Simulation summary

crystal	symmetry	system	functional	remark	result
Li4ZnAs2	R-3m	-	DFT-PBEsol	-	electron effective mass 0.46 mₑ
HfRhCo4	F-43m	-	DFT-PBEsol	-	second-order elastic constant C44 96.63 GPa; highest spin moment of any atom 1.512 μB; polycrystalline Poisson's ratio ν (Hill average) 0.321; longitudinal sound speed in the polycrystalline material 5.498 km/s; aggregate shear-wave velocity V_S 2.825 km/s; Debye temperature from elastic constants 406.9 K
Fe3OPd	Pm-3m, No. 221	-	HSE12	-	computed VBM–CBM gap 0.00 eV
C6N4	P21/c, No. 14	at 1 GPa	rVV10	without LO-TO splitting	highest optical phonon frequency at Γ 2258 cm-1